Simulation summary

At the rev-vdW-DF2 level, a 2D form of GaTeSiAs (two monolayers stacked with a 180° twist, tellurium above silicon) (remark: doubtful) shows a CBM depth below vacuum of 4.7 eV.
According to HSEsol, a 2D form of ZrSeHI (remark: doubtful) has a CBM depth below vacuum of 2.4 eV.
According to r²SCAN+D3(BJ), a 2D form of HfSSe (two monolayers stacked with a 180° twist, selenium above sulfur) (remark: doubtful) has a CBM depth below vacuum of 5.0 eV.
At the TM level, a 2D form of CrSCl (2L, θ = 180°, Cl atop Cl) (remark: doubtful) shows a CBM depth below vacuum of 5.5 eV.
According to r²SCAN, a 2D form of SnPbSe2 (remark: doubtful) has a CBM depth below vacuum of 5.0 eV.
At the HISS+SOC level, a sheet of PbAt2 (two layers, turned 180°, At over Pb) shows a CBM depth below vacuum of 4.5 eV.
According to rVV10, a 2D form of LuOBr has a CBM depth below vacuum of 3.5 eV.
According to LDA, a 2D form of AlGaSeS (remark: doubtful) has a CBM depth below vacuum of 3.6 eV.
According to rVV10, a 2D form of SiS2 (bilayer, 180° twist, S above subsurface S) has a CBM depth below vacuum of 5.3 eV.
At the HSE06@PBE level, a 2D form of In2SeS (bilayer, parallel stacking, S over In) (remark: doubtful) shows a CBM depth below vacuum of 4.2 eV.
At the rVV10 level, a 2D form of GeP shows a CBM depth below vacuum of 4.7 eV.
According to TASK, a 2D form of Bi2Pb2S5 (bilayer, parallel stacking, S over Bi) has a CBM depth below vacuum of 4.6 eV.
According to r²SCAN+rVV10, a 2D form of SnAt2 (two monolayers stacked with a 180° twist, astatine above tin) has a CBM depth below vacuum of 3.8 eV.
At the r²SCAN+D4 level, a 2D form of GaSe (bilayer, 180° twist, Se above subsurface Se) shows a CBM depth below vacuum of 3.8 eV.
At the r²SCAN+D3(BJ) level, a sheet of Po3Bi2 (two layers, turned 180°, Po over a deeper Po) (remark: doubtful) shows a CBM depth below vacuum of 4.4 eV.
According to r²SCAN+rVV10, a 2D form of Sb2S2Te has a CBM depth below vacuum of 4.8 eV.